Calculated properties

Within PBEsol + dilute-defect thermodynamics with r²SCAN vibrations, antisite W on the Al sublattice (W_Al) in Al5W [#182] (site of multiplicity 6 and symmetry .2.) (remark: not checked against measurements) is found to have a log10 of the equilibrium defect site fraction (per lattice site) at 400 °C, on-stoichiometry of -13.0, a log₁₀ of the thermal-equilibrium defect concentration per lattice site at 400 °C for an 0.2 at.% Al excess of -20.7 and a log₁₀ of the thermal-equilibrium defect concentration per lattice site at 400 °C for an 0.2 at.% W excess of -4.9.

Interstitial Cu in CuAl2 [I4/mcm] (in an open site, not as a dumbbell, lowest such form found) was studied in RPBE + dilute-defect thermodynamics with r²SCAN vibrations (remark: not checked against measurements), where its log10 of the equilibrium defect site fraction (per lattice site) at 400 °C, on-stoichiometry equals -6.4, its log₁₀ of the thermal-equilibrium defect concentration per lattice site at 400 °C for an 0.2 at.% Al excess equals -7.2 and its log₁₀ of the thermal-equilibrium defect concentration per lattice site at 400 °C for an 0.2 at.% Cu excess equals -5.6.

Within r²SCAN + dilute-defect thermodynamics with r²SCAN vibrations, Al_Ni antisite paired with an Ni interstitial in Ni5Al3 [#65] (lowest such form found, with the a axis shorter than b) (remark: not checked against measurements) is found to have a log10 of the equilibrium defect site fraction (per lattice site) at 400 °C, on-stoichiometry of -27.5, a log₁₀ of the thermal-equilibrium defect concentration per lattice site at 400 °C for an 0.2 at.% Al excess of -26.7 and a log₁₀ of the thermal-equilibrium defect concentration per lattice site at 400 °C for an 0.2 at.% Ni excess of -28.3.

Within PBEsol + dilute-defect thermodynamics with r²SCAN vibrations, antisite Si on the Ru sublattice (Si_Ru) in Ru2Si [#62] (site of multiplicity 4 and symmetry .m., lowest such form found) (remark: not checked against measurements) is found to have a log10 of the equilibrium defect site fraction (per lattice site) at 400 °C, on-stoichiometry of -7.3, a log₁₀ of the thermal-equilibrium defect concentration per lattice site at 400 °C for an 0.2 at.% Ru excess of -12.0 and a log₁₀ of the thermal-equilibrium defect concentration per lattice site at 400 °C for an 0.2 at.% Si excess of -2.7.

Within RPBE + dilute-defect thermodynamics with r²SCAN vibrations, Zr_Si antisite paired with an Si interstitial in zirconium monosilicide (ZrSi) [#63] (lowest such form found) (remark: not checked against measurements) is found to have a log10 of the equilibrium defect site fraction (per lattice site) at 400 °C, on-stoichiometry of -52.9, a log₁₀ of the thermal-equilibrium defect concentration per lattice site at 400 °C for an 0.2 at.% Si excess of -61.3 and a log₁₀ of the thermal-equilibrium defect concentration per lattice site at 400 °C for an 0.2 at.% Zr excess of -40.0.

Within RPBE + dilute-defect thermodynamics with r²SCAN vibrations, Al vacancy in Cu3Al [Pmmn] (with the a axis shorter than b) (remark: the same calculation in r2SCAN missed its lab check on diffusion in compounds) is found to have a log10 of the equilibrium defect site fraction (per lattice site) at 400 °C, on-stoichiometry of -9.4, a log₁₀ of the thermal-equilibrium defect concentration per lattice site at 400 °C for an 0.2 at.% Al excess of -9.6 and a log₁₀ of the thermal-equilibrium defect concentration per lattice site at 400 °C for an 0.2 at.% Cu excess of -9.3.

Within RPBE + dilute-defect thermodynamics with r²SCAN vibrations, antisite Sc on the Al sublattice (Sc_Al) in ScAl [#221] (remark: not checked against measurements) is found to have a log10 of the equilibrium defect site fraction (per lattice site) at 400 °C, on-stoichiometry of -5.3, a log₁₀ of the thermal-equilibrium defect concentration per lattice site at 400 °C for an 0.2 at.% Al excess of -8.2 and a log₁₀ of the thermal-equilibrium defect concentration per lattice site at 400 °C for an 0.2 at.% Sc excess of -2.7.

Ta_Si antisite paired with an Si interstitial in ditantalum silicide (Ta2Si) [#140] (lowest such form found) was studied in PBEsol + dilute-defect thermodynamics with r²SCAN vibrations (remark: not checked against measurements), where its log10 of the equilibrium defect site fraction (per lattice site) at 400 °C, on-stoichiometry equals -49.4, its log₁₀ of the thermal-equilibrium defect concentration per lattice site at 400 °C for an 0.2 at.% Si excess equals -54.3 and its log₁₀ of the thermal-equilibrium defect concentration per lattice site at 400 °C for an 0.2 at.% Ta excess equals -42.8.

Within PBEsol + dilute-defect thermodynamics with r²SCAN vibrations, a vacancy on the Al sublattice (V_Al) in AuAl [#11] (site of multiplicity 2 and symmetry m, lowest such form found, cell with β = 92°) (remark: the same calculation in r2SCAN missed its lab check on diffusion in compounds) is found to have a log10 of the equilibrium defect site fraction (per lattice site) at 400 °C, on-stoichiometry of -6.8, a log₁₀ of the thermal-equilibrium defect concentration per lattice site at 400 °C for an 0.2 at.% Al excess of -8.9 and a log₁₀ of the thermal-equilibrium defect concentration per lattice site at 400 °C for an 0.2 at.% Au excess of -4.7.

Antisite W on the Si sublattice (W_Si) in pentatungsten trisilicide (W5Si3) [#140] (site of multiplicity 4 and symmetry 422) was studied in RPBE + dilute-defect thermodynamics with r²SCAN vibrations (remark: not checked against measurements), where its log10 of the equilibrium defect site fraction (per lattice site) at 400 °C, on-stoichiometry equals -10.9, its log₁₀ of the thermal-equilibrium defect concentration per lattice site at 400 °C for an 0.2 at.% Si excess equals -14.3 and its log₁₀ of the thermal-equilibrium defect concentration per lattice site at 400 °C for an 0.2 at.% W excess equals -9.6.

Sc_Al antisite paired with an Al interstitial in scandium trialuminide (Al3Sc) [#221] (lowest such form found) was studied in RPBE + dilute-defect thermodynamics with r²SCAN vibrations (remark: not checked against measurements), where its log10 of the equilibrium defect site fraction (per lattice site) at 400 °C, on-stoichiometry equals -24.5, its log₁₀ of the thermal-equilibrium defect concentration per lattice site at 400 °C for an 0.2 at.% Al excess equals -30.2 and its log₁₀ of the thermal-equilibrium defect concentration per lattice site at 400 °C for an 0.2 at.% Sc excess equals -19.0.

A vacancy on the Rh sublattice (V_Rh) in Rh2Si [#62] (site of multiplicity 4 and symmetry .m., lowest such form found) was studied in PBEsol + dilute-defect thermodynamics with r²SCAN vibrations (remark: the same calculation in r2SCAN missed its lab check on diffusion in compounds), where its log10 of the equilibrium defect site fraction (per lattice site) at 400 °C, on-stoichiometry equals -11.6, its log₁₀ of the thermal-equilibrium defect concentration per lattice site at 400 °C for an 0.2 at.% Rh excess equals -14.5 and its log₁₀ of the thermal-equilibrium defect concentration per lattice site at 400 °C for an 0.2 at.% Si excess equals -6.7.